DFT results

LDA gives the BaMg2O3(100) surface in Immm (8.9 Å film) an ionization potential of 4.6 eV.
r2SCAN+D3(BJ) predicts that the (100) surface of Cd4HgSe5 in I-4m2 (8.6 Å film) has an ionization potential of 5.8 eV.
r2SCAN+D3(BJ)-ATM predicts that the CuHfNS(11-20) surface in R-3m (3.6 Å film) has an ionization potential of 5.2 eV.
PBEsol gives the (100) surface of CsCuS in Cmcm (5.3 Å film) an ionization potential of 2.1 eV.
PBEsol predicts that the SrZnO2(010) surface in Pna21 (10.8 Å film) has an ionization potential of 4.1 eV.
WC gives the (100) surface of In2Ga2AlSb5 in I-4m2 (8.9 Å film) an ionization potential of 4.5 eV.
r2SCAN predicts that the Li3YAs2(10-10) surface in P-3m1 (10.9 Å film) has an ionization potential of 4.0 eV.
LDA predicts that a sheet of AuTlBr4 in C2/m (2 layers) has an ionization potential of 6.5 eV.
r2SCAN+SOC gives the (100) surface of LaSeCl in Pnma (18.8 Å film) an ionization potential of 5.9 eV.
SG4 gives the CaNb2O6(010) surface in C2/m (3.8 Å film) an ionization potential of 7.0 eV.
r2SCAN gives the (11-20) surface of BaGaAl in P-6m2 (4.4 Å film) an ionization potential of 2.9 eV.
PBEsol gives the ordered AgCl0.5Br0.5(010) surface in Fmm2 (11.8 Å film) an ionization potential of 6.0 eV.
HSE06 gives the BaCaPb(101) surface in P4/nmm (8.9 Å film) an ionization potential of 3.7 eV.
WC gives the BaSrSeTe(11-20) surface in R3m (7.0 Å film) an ionization potential of 3.7 eV.
PBEsol+D3(BJ) predicts that an ultrathin sheet of GaSeF in Pnnm (2 layers) has an ionization potential of 7.7 eV.
mBEEF predicts that the KAg2VO4(100) surface in I-42m (14.5 Å film) has an ionization potential of 5.6 eV.